Simulation summary

A neutral Ge vacancy (6-fold site) in SrNiGe3 [I4mm] (25-atom cell) was studied in r²SCAN+SOC, where its DOS within ~0.4 eV of E$_F$ equals 0.374 states/eV per atom.

Within vdW-DF-cx, Ag substituting for Zn in RuRhZnSn [F-43m] (1 in 8) is found to have a DOS within ~0.4 eV of E$_F$ of 0.441 states/eV per atom.

Substitutional As on the Ni site in NiPdGe [P4/nmm, no. 129] (substituted fraction x = 1/8) was studied in DFT (r2SCAN), where its DOS within ~0.4 eV of E$_F$ equals 0.434 states/eV per atom.

Within DFT (r2SCAN), substitutional Ru on the Fe site in D019 GaFe$_3$ (substituted fraction x = 1/18) is found to have a DOS within ~0.4 eV of E$_F$ of 0.587 states/eV per atom, a spin polarization near E$_F$ of -42.98 %, a total spin moment m$_s$ of the cell of 43.6 μB and a maximum local spin moment of 2.736 μB.

Substitutional Na on the Zr site in ZrS (zirconium monosulfide) [P4/nmm, no. 129] (substituted fraction x = 1/16) was studied in DFT (r2SCAN), where its DOS within ~0.4 eV of E$_F$ equals 0.516 states/eV per atom.

Mo3SnS7Te [P3m1] was studied in hybrid DFT (HSE06), where its DOS within ~0.4 eV of E$_F$ equals 0.055 states/eV per atom.

Neutral Cu on the As site (site 1 of 3) in CuPt$_3$Ca$_2$As$_4$ [P$\bar{4}$m2, no. 115] (simulation box of 30 atoms) was studied in DFT-PBEsol, where its DOS within ~0.4 eV of E$_F$ equals 0.404 states/eV per atom.

Substitutional Mn on the Ti site in Al$_{16}$Rh$_7$Ti$_6$ [Fm$\bar{3}$m, no. 225] (substituted fraction x = 1/6) was studied in HISS, where its DOS within ~0.4 eV of E$_F$ equals 0.227 states/eV per atom.

Mo4RuRh7Co4 [Fmm2] was studied in hybrid DFT (HSE06), where its DOS within ~0.4 eV of E$_F$ equals 0.625 states/eV per atom and its mixing enthalpy with respect to Pmm2 MoRu$_2$Co and Pmm2 MoRh$_2$Co equals 194.5 meV per atom.

Cu$_{14}$Au$_{19}$Pt$_2$ [P$\bar{1}$, no. 2] (middle impurity pair) was studied in DFT-PBEsol, where its DOS within ~0.4 eV of E$_F$ equals 0.312 states/eV per atom and its pair interaction energy E$_{int}$ (negative values indicate attraction) equals 0.021 eV.

Nb3Au2 [I4/mmm] was studied in hybrid DFT (HSE06), where its DOS within ~0.4 eV of E$_F$ equals 0.492 states/eV per atom.

A neutral Co vacancy in Ta2Ru5Co [P4/mmm] (32-atom cell) was studied in DFT (r2SCAN), where its DOS within ~0.4 eV of E$_F$ equals 1.085 states/eV per atom.